First-principles data

crystal & space group & case & functional & remark & r2SCAN E_act for surface dissociation of H2 (gas-phase initial state) [eV] & r2SCAN transition-state energy for H2 dissociation [eV] \\
\hline
Zr5In4C4 & P-3m1 & (0001)-oriented surface & r²SCAN & on (0001), next to In & 1.49 & 1.49 \\